First-principles data

1. amorphous InGaZnO4 (cooled at 3 K/ps), Zn atom (neighbours O at 1.88, 1.91, 1.92 and 2.07 Å; nearest metal Zn at 2.89 Å; 2.64 Å from the defect) at an O vacancy (charge +1; the missing O was bonded to 1 In, 1 Ga and 2 Zn; nearest metals In at 1.7 Å, Ga at 2.0 Å, Zn at 2.3 Å, Zn at 2.6 Å and Ga at 3.5 Å): HSE06 on r2SCAN geometries (remark: a learned potential made the glass; this form is never the stable one in HSE06) atomic s spin population ρ_s in the PAW sphere -0.001 electrons, p spin population ρ_p inside the atom's PAW sphere -0.001 electrons, d-orbital spin population in the atom's PAW sphere 0.004 electrons
2. amorphous In-Zn oxide (In:Zn = 5:1), In atom (neighbours O at 2.10, 2.13, 2.13, 2.18 and 2.19 Å; H at 2.12 Å; nearest metal Zn at 3.07 Å; 2.12 Å from the defect) at interstitial H (charge 0; as H on metal; nearest metals In at 2.0 Å, In at 2.1 Å, Zn at 3.1 Å, In at 3.2 Å and In at 3.5 Å): LAK on r2SCAN geometries (remark: a learned potential made the glass; the structure isn't a minimum in HSE06; this form is never the stable one in HSE06) atomic s spin population ρ_s in the PAW sphere -0.009 electrons, p spin population ρ_p inside the atom's PAW sphere 0.000 electrons, d-orbital spin population in the atom's PAW sphere 0.017 electrons
3. amorphous In-Ga-Zn oxide (In:Ga:Zn = 4:1:1), O atom (neighbours In at 2.11 Å (which has 5 O), In at 2.15 Å (5 O), In at 2.19 Å (6 O); 2.65 Å from the defect) at an O vacancy holding one H (charge 0; as H on metal; the missing O was bonded to 3 In and 1 Zn; nearest metals In at 1.9 Å, Ga at 1.9 Å, In at 2.5 Å, In at 3.0 Å and Zn at 3.0 Å): HSE06 on r2SCAN geometries (remark: a learned potential made the glass; the structure isn't a minimum in HSE06; it may ionize in a larger cell; this form is never the stable one in HSE06) atomic s spin population ρ_s in the PAW sphere 0.005 electrons, p spin population ρ_p inside the atom's PAW sphere 0.070 electrons
4. amorphous In-Ga-Zn oxide (In:Ga:Zn = 10:1:1), O atom (neighbours In at 2.05 Å (which has 3 O), In at 2.08 Å (6 O), In at 2.15 Å (5 O); 4.97 Å from the defect) at an O vacancy holding one H (charge 0; as H on metal; the missing O was bonded to 3 In; nearest metals In at 2.1 Å, In at 2.1 Å, In at 3.1 Å, In at 3.7 Å and Ga at 3.7 Å): r2SCAN (remark: a learned potential made the glass; it may ionize in a larger cell; this form is never the stable one in HSE06) atomic s spin population ρ_s in the PAW sphere 0.007 electrons, p spin population ρ_p inside the atom's PAW sphere 0.035 electrons
5. a-InGaZnO (In:Ga:Zn = 2:3:1), Zn atom (neighbours O at 1.96, 1.98, 2.11 and 2.15 Å; nearest metal Ga at 3.11 Å; 2.25 Å from the defect) at an O vacancy (charge +1; the missing O was bonded to 1 In, 1 Ga and 1 Zn; nearest metals In at 1.9 Å, Zn at 2.3 Å, Ga at 2.6 Å, In at 3.0 Å and In at 3.2 Å): HSE06 on r2SCAN geometries (remark: a learned potential made the glass; this form is never the stable one in HSE06) atomic s spin population ρ_s in the PAW sphere 0.002 electrons, p spin population ρ_p inside the atom's PAW sphere 0.002 electrons, d-orbital spin population in the atom's PAW sphere 0.003 electrons
6. amorphous In-Ga-Zn oxide (In:Ga:Zn = 1:3:6), Zn atom (neighbours O at 1.94, 1.96, 1.99 and 2.03 Å; H at 1.81 Å; nearest metal Zn at 2.84 Å; 1.81 Å from the defect) at interstitial H (charge 0; as H on metal; nearest metals Zn at 1.8 Å, Zn at 2.4 Å, Ga at 2.7 Å, Ga at 2.8 Å and In at 3.3 Å): LAK on r2SCAN geometries (remark: a learned potential made the glass; the structure isn't a minimum in HSE06; this form is never the stable one in HSE06) atomic s spin population ρ_s in the PAW sphere -0.012 electrons, p spin population ρ_p inside the atom's PAW sphere -0.003 electrons, d-orbital spin population in the atom's PAW sphere 0.076 electrons
7. amorphous gallium-zinc oxide (5:1 Ga:Zn), O atom (neighbours Ga at 1.86 Å (which has 4 O), Ga at 1.95 Å (4 O), Ga at 2.02 Å (4 O); 2.91 Å from the defect) at an O vacancy (charge +1; the missing O was bonded to 2 Ga and 1 Zn; nearest metals Ga at 1.8 Å, Ga at 2.1 Å, Zn at 2.4 Å, Ga at 2.8 Å and Ga at 3.2 Å): r2SCAN (remark: a learned potential made the glass; this form is never the stable one in HSE06) atomic s spin population ρ_s in the PAW sphere 0.015 electrons, p spin population ρ_p inside the atom's PAW sphere 0.038 electrons
8. amorphous indium-gallium oxide (2:1 In:Ga), In atom (neighbours O at 2.09, 2.09, 2.13, 2.20, 2.37 and 2.38 Å; nearest metal Ga at 3.25 Å; 2.84 Å from the defect) at interstitial H (charge 0; as H on metal; nearest metals In at 2.1 Å, Ga at 2.7 Å, In at 2.8 Å, In at 3.2 Å and Ga at 3.2 Å): HSE06 on r2SCAN geometries (remark: a learned potential made the glass; the structure isn't a minimum in HSE06; this form is never the stable one in HSE06) atomic s spin population ρ_s in the PAW sphere -0.002 electrons, p spin population ρ_p inside the atom's PAW sphere 0.000 electrons, d-orbital spin population in the atom's PAW sphere 0.002 electrons
9. amorphous In-Ga-Zn oxide (In:Ga:Zn = 1:1:4), Zn atom (neighbours O at 1.90, 1.93, 1.96 and 2.07 Å; nearest metal Zn at 3.05 Å; 3.33 Å from the defect) at interstitial H (charge 0; as H on metal; nearest metals Zn at 1.8 Å, Zn at 1.8 Å, Ga at 3.1 Å, In at 3.1 Å and Zn at 3.2 Å): r2SCAN (remark: a learned potential made the glass; the structure isn't a minimum in HSE06; this form is never the stable one in HSE06) atomic s spin population ρ_s in the PAW sphere -0.001 electrons, p spin population ρ_p inside the atom's PAW sphere -0.001 electrons, d-orbital spin population in the atom's PAW sphere 0.003 electrons
10. a-InGaZnO (In:Ga:Zn = 1:2:1), Ga atom (neighbours O at 1.83, 1.85, 1.85 and 1.85 Å; nearest metal In at 2.99 Å; 2.72 Å from the defect) at interstitial H (charge 0; as H on metal; nearest metals Zn at 1.9 Å, Ga at 2.7 Å, Ga at 3.0 Å, Ga at 3.2 Å and Zn at 3.4 Å): LAK on r2SCAN geometries (remark: a learned potential made the glass; the structure isn't a minimum in HSE06; this form is never the stable one in HSE06) atomic s spin population ρ_s in the PAW sphere -0.001 electrons, p spin population ρ_p inside the atom's PAW sphere -0.002 electrons, d-orbital spin population in the atom's PAW sphere 0.001 electrons
11. amorphous indium-gallium oxide (1:2 In:Ga), Ga atom (neighbours O at 1.81, 1.85 and 1.89 Å; nearest metal Ga at 2.86 Å; 1.91 Å from the defect) with the most spin in its sphere at an O vacancy (charge +1; the missing O was bonded to 2 In and 1 Ga; nearest metals Ga at 1.9 Å, In at 2.1 Å, In at 2.7 Å, Ga at 3.5 Å and Ga at 3.5 Å): r2SCAN (remark: a learned potential made the glass; this form is never the stable one in HSE06) atomic s spin population ρ_s in the PAW sphere 0.067 electrons, p spin population ρ_p inside the atom's PAW sphere 0.094 electrons, d-orbital spin population in the atom's PAW sphere 0.004 electrons
12. Ga2O3 in the amorphous phase, O atom (neighbours Ga at 1.93 Å (which has 6 O), Ga at 1.95 Å (5 O), Ga at 1.96 Å (5 O), Ga at 2.04 Å (4 O); 4.39 Å from the defect) at an O vacancy holding one H (charge 0; as H on metal; the missing O was bonded to 3 Ga; nearest metals Ga at 1.8 Å, Ga at 2.0 Å, Ga at 2.6 Å, Ga at 2.7 Å and Ga at 3.0 Å): r2SCAN (remark: a learned potential made the glass; it may ionize in a larger cell; this form is never the stable one in HSE06) atomic s spin population ρ_s in the PAW sphere 0.008 electrons, p spin population ρ_p inside the atom's PAW sphere 0.032 electrons
13. amorphous In-Ga-Zn oxide (In:Ga:Zn = 1:1:2), Zn atom (neighbours O at 2.03, 2.06, 2.08, 2.14 and 2.48 Å; nearest metal Zn at 2.93 Å; 2.38 Å from the defect) at interstitial H (charge 0; as H on metal; nearest metals Zn at 1.8 Å, Zn at 2.4 Å, Zn at 2.4 Å, Zn at 2.7 Å and Zn at 3.1 Å): HSE06 on r2SCAN geometries (remark: a learned potential made the glass; this form is never the stable one in HSE06) atomic s spin population ρ_s in the PAW sphere -0.003 electrons, p spin population ρ_p inside the atom's PAW sphere -0.002 electrons, d-orbital spin population in the atom's PAW sphere 0.004 electrons
14. amorphous gallium-zinc oxide (1:1 Ga:Zn), Zn atom (neighbours O at 1.95, 1.97, 1.98 and 2.00 Å; nearest metal Zn at 2.72 Å; 4.87 Å from the defect) at an O vacancy holding one H (charge 0; as H on metal; the missing O was bonded to 2 Ga and 2 Zn; nearest metals Ga at 1.8 Å, Ga at 1.8 Å, Zn at 2.3 Å, Zn at 2.3 Å and Zn at 3.5 Å): HSE06 on r2SCAN geometries (remark: a learned potential made the glass; this form is never the stable one in HSE06) atomic s spin population ρ_s in the PAW sphere 0.004 electrons, p spin population ρ_p inside the atom's PAW sphere 0.003 electrons, d-orbital spin population in the atom's PAW sphere 0.001 electrons
15. amorphous In-Ga-Zn oxide (In:Ga:Zn = 2:1:2), O atom (neighbours Ga at 1.89 Å (which has 4 O), Zn at 1.97 Å (3 O), In at 2.24 Å (6 O), In at 2.50 Å (6 O); 3.17 Å from the defect) at an O vacancy (charge +1; the missing O was bonded to 2 In, 1 Ga and 1 Zn; nearest metals Zn at 1.9 Å, In at 2.2 Å, Ga at 2.4 Å, In at 2.6 Å and Zn at 3.1 Å): r2SCAN (remark: a learned potential made the glass; it may ionize in a larger cell; this form is never the stable one in HSE06) atomic s spin population ρ_s in the PAW sphere 0.007 electrons, p spin population ρ_p inside the atom's PAW sphere 0.026 electrons
16. amorphous indium-zinc oxide (1:5 In:Zn), Zn atom (neighbours O at 1.86, 1.94 and 1.98 Å; nearest metal Zn at 2.62 Å; 2.21 Å from the defect) at an O vacancy holding one H (charge 0; as H on metal; the missing O was bonded to 1 In and 2 Zn; nearest metals In at 1.7 Å, Zn at 2.2 Å, Zn at 2.5 Å, Zn at 2.6 Å and Zn at 3.1 Å): r2SCAN (remark: a learned potential made the glass; this form is never the stable one in HSE06) atomic s spin population ρ_s in the PAW sphere 0.002 electrons, p spin population ρ_p inside the atom's PAW sphere 0.020 electrons, d-orbital spin population in the atom's PAW sphere 0.018 electrons